First-principles data

With PET-OMat-S (machine-learned potential), we obtain for trigonal Rh3Zn2Sb (space group P-3m1, No. 164) (+3% uniaxial strain along [11-20], other dimensions held) (remark: without LO-TO splitting) a highest Γ-point phonon frequency of 186 cm⁻¹.
With PET-OMat-S (machine-learned potential), we obtain for tetragonal Na2GeN2 (space group I4/mmm, No. 139) an average volume per atom of 16.8 Å³ per atom.
Calculations on Sc3ZrSn2 (space group P-4m2) with DFT (r2SCAN) yield a formation enthalpy of -0.63 eV per atom.
Calculations on trigonal Rb3HCl2 (space group P-3m1, No. 164) with GAM yield a bulk modulus B of 15 GPa.
With DFT (r2SCAN), we obtain for cubic NiIn2 (space group Fm-3m, No. 225) a density ρ of 8.172 g cm⁻³, a mean nearest-neighbour distance of 2.670 Å, a unit-cell parameter a of 6.165 Å and a ⟨d⟩ from the Ni site to its 8 NNs of 2.670 Å.
With hybrid DFT (HSE06), we obtain for MgO (space group Fm-3m) (+1.6% uniaxial strain along [110]) a calculated min. direct gap of 6.353 eV. In the lab, unstrained MgO (Fm-3m) shows a band gap of 7.83 eV.
With HISS, we obtain for tetragonal In2AsN (space group P4/mmm, No. 123) a density of states N(E) averaged over approximately EF ± 0.4 eV of 0.277 states/eV per atom and a highest Γ-point phonon frequency of the simulation cell of 272.4 cm⁻¹.
With BEEF-vdW, we obtain for tetragonal Cr5MoSi2 (space group P-4m2, No. 115) a formation enthalpy of -0.29 eV per atom.
With MACE-MPA-0 (machine-learned potential), we obtain for tetragonal AuCl (space group I4_1/amd, No. 141) (-1.5% biaxial strain in the (001) plane) an average volume per atom of 28.8 Å³ per atom.
Calculations on trigonal MgPd3Pt2 (space group P-3m1, No. 164) with EAM (force field) (remark: without LO-TO splitting) yield a highest Γ-point phonon frequency of 362 cm⁻¹.
With mBEEF, we obtain for tetragonal RbCl2 (space group I4/mmm, No. 139) a formation enthalpy of -1.54 eV per atom.
With DFT (PBEsol), we obtain for tetragonal Ti3RuRh2 (space group P4/mmm, No. 123) an average volume per atom of 14.3 Å³ per atom.
With DFT (r2SCAN), we obtain for dolomite CaMgC2O6 (space group R-3) (+1% uniaxial strain along [0001]) a lowest Γ-point phonon frequency excluding acoustic modes (imaginary reported as negative) of 151.7 cm⁻¹, a directionally averaged lattice thermal conductivity κL at 300 K of 7.509 W/(m·K), a basal-plane (⊥ c) lattice thermal conductivity at T = 300 K of 7.962 W/(m·K), a κph ∥ c at 300 K of 6.601 W/(m·K) and a κl,avg (300 K, no isotope scattering) of 7.559 W/(m·K). Experimentally, unstrained CaMgC2O6 (dolomite, R-3) has a thermal conductivity of 5.3 W/(m K) (at Earth-surface temperature), a thermal conductivity of 4.7 W/(m K) (single crystal, in the basal plane, 298 K) and a thermal conductivity of 4.3 W/(m K) (single crystal, along c, 298 K).
Calculations on orthorhombic NiRu3Co4 (space group C222, No. 21) with DFT (PBEsol) yield a net spin moment of 0.48 μB per atom.
Calculations on tetragonal Sr2PtH4 (space group I4/mmm, No. 139) (-2% biaxial strain in the (001) plane) with hybrid DFT (HSE06) (remark: without LO-TO splitting) yield a highest Γ-point phonon frequency of 2051 cm⁻¹.
With MACE-MPA-0 (machine-learned potential), we obtain for tetragonal CdGa2GeAs4 (space group I-42m, No. 121) (remark: without LO-TO splitting) a highest Γ-point phonon frequency of 238 cm⁻¹.
With hybrid DFT (HSE06), we obtain for In4GeSb2Te (space group I-42m) a calculated min. direct gap of 0.292 eV.
With DFT (PBEsol), we obtain for cubic WRu3 (space group Pm-3m, No. 221) an average volume per atom of 13.9 Å³ per atom.
With hybrid DFT (HSE06), we obtain for RbKMgCl4 (space group I4mm) a calculated bandgap of 6.25 eV.
Calculations on monoclinic Be2Ge2PBiAs2 (space group C2, No. 5) with hybrid DFT (HSE06) yield a formation enthalpy of -0.13 eV per atom.
With MACE-MPA-0 (machine-learned potential), we obtain for tetragonal FePb2 (space group P4_2/mnm, No. 136) (remark: not the ground state) an average volume per atom of 25.4 Å³ per atom.
With DFT (PBEsol), we obtain for Y3AuAl3Si2 (space group P-62m) an elastic modulus C33 of 181.6 GPa, an elastic modulus C44 of 82.77 GPa, a Poisson's ratio νH in the Hill approximation of 0.263, a longitudinal wave velocity of the polycrystalline aggregate of 5.403 km s⁻¹, a polycrystalline shear wave velocity of 3.062 km s⁻¹ and a θD from elastic constants of 377.9 K.
With PET-OMAD-S (machine-learned potential), we obtain for CaAu4Sb2 (space group R-3m) a bulk modulus B of 65 GPa.
Calculations on tetragonal TiCu2Si (space group P4/mmm, No. 123) with hybrid DFT (HSE06) (remark: doubtful: it relaxed to a cell whose proportions differ from the given one's by over 8%) yield a formation enthalpy of -0.29 eV per atom.